We ran DLPNO-CCSD(T)/CBS//B3LYP-D4 plus ωB97M-V/SMD solvation on Si–Si cleavage through NH₃-assisted water attack on SiH₂(SiH₃)-SiH₃ (a molecular model of silicon) in aqueous solution (explicit solvation by 3 further H2O, 1 mol dm⁻³ etchant, by an associative mechanism) (remark: this method missed its lab check; the change with temperature is unreliable) and found that its log10 of the reaction rate per bond in 1/s from the Eyring equation at 80 °C with 1 M etchant is -3.5.
We ran r2SCAN ΔSCF on r2SCAN+rVV10 geometries on a C atom (bonded to H and 2 C) of intact adsorbed acetylacetone (enol) on clean Si(100)-p(2×2) surface with asymmetric dimers (areal coverage of 0.85 per square nanometer) (remark: not checked against measurements; at best metastable, as a reacted form is lower) and found that its C 1s binding energy shift relative to C bonded to H and 2 C in gas-phase acetylacetone is -1.14 eV, its initial-state part of the C 1s shift (relative to C bonded to H and 2 C in gaseous Hacac) is 0.73 eV and its final-state (screening) part of the C 1s shift (relative to C bonded to H and 2 C in gaseous Hacac) is -1.87 eV.
We ran harmonic transition-state theory on RPBE//rev-vdW-DF2 on dissociation of adsorbed MoCl₄ into MoCl₃* and Cl* on Si-terminated t-MoSi₂(112) (tetragonal) (remark: the barrier may be too low, as DFT didn't follow the whole path; it probably has a faster way to split) and found that its log10 of the forward rate coefficient in s⁻¹ at 200 °C is 13.0, its log10 of the forward rate coefficient in s⁻¹ at 300 °C is 13.1, its log10 of the forward rate coefficient in s⁻¹ at 400 °C is 13.1, its log10 of the reverse rate coefficient in s⁻¹ per surface site at 300 °C, for unit coverages of the reacting species is -6.9 and its common logarithm of the reaction probability per molecule striking the surface from the gas at 300 °C is 0.0.
When the gas-phase reaction AsH2(tBu) + H2O → AsH2(OH) + isobutane is calculated with r2SCAN-D4//PBE0-D3(BJ) (remark: not checked against measurements; the barrier from the reactants' complex may be much higher), the apparent enthalpy barrier of the single step at 298 K, relative to infinitely separated reactants is 238.9 kJ mol⁻¹.
We ran PBE0-D3(BJ)//ωB97X-D3(BJ) on the reaction PtOF₂(g) + e⁻ → PtF₂⁺(g) + O(g) + 2e⁻ (remark: not checked against measurements) and found that its reaction threshold energy from thermochemistry at 0 K is 13.78 eV.
We ran optB88-vdW//rev-vdW-DF2 on CH₃CH₂C(O)CHCHCCHCH/Mo(110) (remark: the same calculation in rev-vdW-DF2 missed its lab check) and found that its formation energy referenced to gas-phase CH₄, H₂O and H₂ is 4.65 eV.
When an O atom (bonded to 3 Al at 1.74 to 1.84 Å; 4.1 Å into the amorphous Al2O3 from the interface at the C face (000-1) of 4H-SiC) in a stack of Al₂O₃ film on (0001)-oriented 4H-SiC is calculated with r2SCAN ΔSCF on HSE06 geometries (remark: atoms' shifts narrowly missed their lab check; one small model of the interface), the O 1s binding energy shift relative to the average inside the amorphous Al₂O₃ is -0.54 eV.
When iron in an interstitial position (Feᵢ) in alpha-quartz SiO₂ (No. 154) (lowest-energy configuration for each charge state) is calculated with DFT-HSE06 (remark: the supercell may bias an open shell's anisotropy; not checked against measurements), the variation in defect formation energy with Fermi level at the top of the valence band, charge state +1, isotropic volume change of -1.5% is 36 meV, the variation in defect formation energy with Fermi level at the top of the valence band, charge state +1, isotropic volume change of +1.5% is -30 meV, the strain-induced shift in formation energy under -2% in-plane biaxial strain on (001), q = +1, EF = E_VBM is 117 meV, the strain-induced shift in formation energy under +2% in-plane biaxial strain on (001), q = +1, EF = E_VBM is -77 meV, the strain-induced shift in formation energy for the lowest-energy defect orientation, uniaxial stress along [100], -1% strain, q = +1, EF = E_VBM is 17 meV and the strain-induced shift in formation energy for the lowest-energy defect orientation, uniaxial stress along [100], +1% strain, q = +1, EF = E_VBM is -28 meV.
When a Zn atom (bonded to 5 O; to 4 O without the defect; 3.25 Å from the defect) at an O vacancy holding two H (charge +2; as one H on metal and a hydroxyl; the missing O was bonded to 1 In, 1 Ga and 2 Zn; nearest metals In at 1.8 Å, Zn at 2.0 Å, Zn at 2.2 Å, Ga at 2.4 Å and Zn at 3.6 Å) in amorphous In-Ga-Zn oxide (In:Ga:Zn = 2:1:1) is calculated with DFT-r2SCAN (remark: not checked against measurements; a learned potential made the glass; without the cell's charged background, about 0.2 eV higher per unit of positive charge; with the core hole its sign may differ), the initial-state Zn 1s core-level binding energy shift relative to the Zn average in the defect-free film is 0.10 eV and the initial-state Zn 1s core-level binding energy shift relative to the same atom in the defect-free structure is -0.22 eV.
When the reaction Al* + 3 F* + 3 NH3(g) → Al vacancy + Al(NH2)3(g) + 3 HF(g) at a top Al atom (originally bonded to 5 F) on (011̄2) surface of α-AlF₃ at its pentacoordinate site (in-plane supercell area: 1.92 nm2) is calculated with r2SCAN+rVV10 (remark: this method missed its lab check on which materials etch), the overall reaction energy per removed atom is 8.75 eV.
When a neutral Sn atom on Ge's site in H-terminated Ge(001)-(2×1) (1.28 nm² simulation cell) is calculated with rev-vdW-DF2//r2SCAN+rVV10 (remark: r2SCAN+rVV10 missed its lab check), the segregation energy from the ninth to the top atomic layer, negative if favourable is -0.09 eV, the segregation energy from layer 9 to layer 2, negative if favorable is -0.10 eV, the segregation energy from the ninth to the third atomic layer (between the dimer rows), negative if favourable is -0.18 eV, the ΔE_seg (L9 → L3, sub-dimer-row site), <0 favourable is 0.08 eV, the ΔE(9→4) between dimer rows, negative when favorable is -0.11 eV and the segregation energy to the 4th atomic layer from the 9th, under a dimer row (negative = energetically favored) is 0.10 eV.
We ran PBE0-D3(BJ)//ωB97X-D3(BJ) on the gas-phase dissociative ionization e⁻ + Mo(NtBu) → Mo + NtBu⁺ (rearranged) + 2 e⁻ (remark: not checked against measurements; a ground state's spin is unsure) and found that its reaction threshold energy from thermochemistry at 0 K is 8.89 eV.
When the reaction CH3CH2OH* → CH3CHOH* + H* on Rh(111) precovered with 9.9 CO per nm² (1.01 nm² cell) is calculated with harmonic transition-state theory on RPBE//rev-vdW-DF2 (remark: the barrier may be too high, as the path starts above the reactants' lowest state; the barrier may be too low, as DFT didn't follow the whole path; the reactant is unbound in this method, so this means little), the log10 of the forward rate coefficient in s⁻¹ at 200 °C is 7.0, the log10 of the forward rate coefficient in s⁻¹ at 300 °C is 8.0 and the log10 of the forward rate coefficient in s⁻¹ at 400 °C is 8.7.
We ran PBEsol on rescaled r2SCAN geometries on a freestanding 3.08-nm-thick (100)-oriented thin film of Ir (No. 225) (16-atomic-layer film with current flowing along [011] at 300 K) (remark: not checked against measurements) and found that its ballistic Landauer conductance per unit width at μ − EF = -0.2 eV is 64.6 G₀/nm, its ballistic Landauer conductance per unit width at μ − EF = -0.1 eV is 65.9 G₀/nm, its ballistic Landauer conductance per unit width at μ − EF = +0.1 eV is 69.3 G₀/nm and its ballistic Landauer conductance per unit width at μ − EF = +0.2 eV is 68.2 G₀/nm.
When a surface O atom (bonded to H and In, and to Al of the adsorbate; donating an H bond to O; 0.1 Å above the adsorbate-free surface's top heavy atom) beside the adsorbed product of the step O-AlCl2* + H2O → O-AlCl(OH)* + HCl (earlier: AlCl3 monomer binds at O-H and loses Cl as HCl) on OH-terminated amorphous InGaZnO₄ (6.9 OH nm⁻²) (areal coverage of 0.86 per square nanometer) is calculated with r2SCAN+rVV10 (remark: one small patch, and a learned potential made the glass; the surface is metastable, as it has a lower form; the product may have lower forms), the O–H bond length is 0.99 angstrom, the O–In bond length is 2.16 angstrom, the O(surface)-Al(adsorbate) bond distance is 1.80 angstrom and the H-to-acceptor separation in the H bond donated to oxygen is 1.77 angstrom.
When Zn and Ti co-doped wurtzite AlN (25% and 25% of cation sites, respectively) (no applied stress, one SQS realization with cell contents Al₂₄Zn₁₂Ti₁₂N₄₈) is calculated with DFT-r2SCAN (remark: the same calculation in r2SCAN+rVV10 missed its lab check), the square of the thickness-mode electromechanical coupling factor kt is 6.6 %.
When a missing silicon atom (v_Si) in zircon (ZrSiO₄) (charge -1, spin 1/2, about C1 symmetry, nucleus: Zr with 8 O at 2.10 to 2.28 Å, 3.1 Å from the atom with the most spin) is calculated with PBEsol on HSE06 geometries (remark: the state is in doubt; the isotropic part lacks core polarization), the anisotropic component (A∥ − A_iso)/2 of the ⁹¹Zr hyperfine tensor is -0.73 MHz.
When Ni(Me-amd) adsorbed on Al/Ni-terminated NiAl(110) precovered with 12.8 Al per nm² (0.94 nm² cell, Me-amd: N,N'-dimethylacetamidinate) is calculated with rev-vdW-DF2, the shortest Ni–Al bond length between adsorbate and surface is 2.49 angstrom, the shortest N–Al bond length between adsorbate and surface is 1.88 angstrom, the max. C-N bond length (adsorbate) is 1.46 angstrom, the d(C–C) in the adsorbate is 1.51 angstrom and the Ni–N bond length in the adsorbate is 2.02 angstrom.
When bis(cyclopentadienyl)ruthenium adsorbed on a full inhibitor layer of acetic acid (bound by AcOH → C2H3O2* + ½ H2; 7.6 per nm²), less one molecule per cell, on Ru (0001), bare (1.57 nm² periodic slab model) is calculated with optB88-vdW//r2SCAN+rVV10 (remark: not checked against measurements), the non-dissociative adsorption energy (negative if bound) is -0.60 eV.
When a two-atom system of uncharged B and Ar in free space (argon projectile, boron target at rest, energies in the laboratory system, classical scattering by the repulsive branch of the lowest state identified) is calculated with scalar-relativistic r2SCAN (remark: not checked against measurements), the nuclear contribution to the stopping cross section at 470 eV is 326 eV Å², the nuclear contribution to the stopping cross section at 1409 eV is 480 eV Å², the nuclear contribution to the stopping cross section at 4695 eV is 619 eV Å² and the nuclear contribution to the stopping cross section at 14086 eV is 682 eV Å².
We ran scalar-relativistic ωB97M-V on an isolated pair of neutral Ne and Ta atoms (lowest electronic state found, relative to the separate atoms) (remark: not checked against measurements; lacks spin-orbit coupling, which matters here) and found that its interatomic potential at 0.8 Å is 194.0 eV, its interatomic potential at 0.9 Å is 120.1 eV, its interatomic potential at 1 Å is 76.78 eV, its interatomic potential at 1.1 Å is 49.76 eV, its interatomic potential at 1.2 Å is 32.42 eV and its interatomic potential at 1.3 Å is 21.18 eV.
We ran ωB97X-D3(BJ) on gaseous ZnF(acac)⁺ (doublet, cation of: (acetylacetonato)fluorozinc) and found that its zero-point vibrational energy (ZPVE) is 3.080 eV.
We ran one-shot HSE06 on r2SCAN+rVV10 orbitals and geometries on an unsupported 6-cation-layer (010) slab cleaved from ferroelectric o-HfO₂ (Pca21) (ε_biaxial = +1.5%, bare slab, polar axis ∥ [001]) (remark: not checked against measurements) and found that its excess energy of the equally strained parent bulk over the zero-strain bulk monoclinic polymorph (P21/c) is 88.2 meV per cation.
We ran HISS on V_O in amorphous In-Zn-O (In:Zn = 5:1 at. ratio) (EF = E_CBM, μ = ½E(O₂)) (remark: a learned potential made the glass; not checked against measurements) and found that its sample-to-sample standard deviation of E_form at the most favourable site, charge state +2 is 0.24 eV and its sample-to-sample standard deviation of E_form at the most favourable site, charge state 0 is 0.34 eV.
When CH2NH adsorbed on N-terminated ε-TaN(10-11) is calculated with r2SCAN+rVV10//rev-vdW-DF2 (remark: the same calculation in rev-vdW-DF2 missed its lab check), the adsorption energy ΔE_ads (exothermic negative) is -3.66 eV and the formation energy referenced to gas-phase CH₄, NH₃ and H₂ is -0.98 eV.
We ran HSE06 ΔSCF on a Zr atom (bonded to 7 O at 2.03 to 2.80 Å; 4.9 Å into the amorphous Hf0.5Zr0.5O2 from the interface) in a stack of Hf₀.₅Zr₀.₅O₂ on SiO₂ (both amorphous) (remark: atoms' shifts narrowly missed their lab check; one small model of the interface) and found that its Zr 3d binding energy shift relative to the average inside the amorphous Hf₀.₅Zr₀.₅O₂ is -0.26 eV.
When BaTiO₃ (perovskite) (biaxially strained (110) film, ε = 0%, space group R3m) is calculated with r2SCAN+rVV10 (remark: not checked against measurements), the computed band gap Eg is 2.8 eV.
We ran PW6B95-D3(BJ)//ωB97X-D3(BJ) on the product complex of the gas-phase ligand exchange Ir(acac)(cod) + BH3 → IrH(cod) + BH2OC(CH3)(CHC(CH3)(O)) (singlet; acac: acetylacetonate, cod: 1,5-cyclooctadiene) (remark: not checked against measurements) and found that its enthalpy at 298 K with respect to the infinitely separated reactants is -141.2 kJ mol⁻¹.
When a substrate-free HfO₂ film 6 cation layers thick, cut parallel to the (101) plane of the tetragonal P42/nmc crystal (Dy in the cation layer nearest the surface, 2 Dy-for-Hf substitution and 1 missing O per 45 Å² cell, nothing adsorbed, axes of the 3.6 × 3.6 × 5.2 Å cell) is calculated with PBEsol on r2SCAN+rVV10 geometries (remark: not checked against measurements; the doped film is only metastable), the solution energy (taking up bixbyite Dy2O3 and giving off monoclinic HfO2) is -0.795 eV per Dy and the change in vacuum-level offset upon doping (face nearer the dopants minus far face) is -0.12 eV.
When the gas-phase reaction ZrCp2F2 → ZrCp2F + F is calculated with a collision-limit estimate on ωB97M(2)//PBE0-D3(BJ) (remark: not checked against measurements), the log10 of an upper bound on the high-pressure rate constant in s⁻¹ at 200 °C is -45.6, the log10 of an upper bound on the high-pressure rate constant in s⁻¹ at 300 °C is -34.6 and the log10 of an upper bound on the high-pressure rate constant in s⁻¹ at 400 °C is -26.8.
When silicon on the nitrogen site (Si_N) in AlN (defect charge of -1) is calculated with DFT-PBEsol, the shortest Si–Al distance around Si (×3) is 2.18 angstrom, the spring constant along the Si–Al axis for each of the 3 nearest Al atoms is 15.3 eV/Å², the Si–Al distance (4th nearest Al atom) is 2.23 angstrom and the k_stretch(Si–Al) for the 4th nearest Al is 12.1 eV/Å².
When the polar Pca2₁ phase of ZrO₂ with 3.12 cat.% Ti (zero stress, single Zr₃₁TiO₆₄ SQS, single domain, axis 1 ∥ long axis, axis 3 ∥ P (fluorite reference)) is calculated with r2SCAN+rVV10 (remark: not checked against measurements), the stiffness matrix element C44 is 86 GPa, the stiffness matrix element C55 is 84 GPa and the stiffness matrix element C66 is 124 GPa.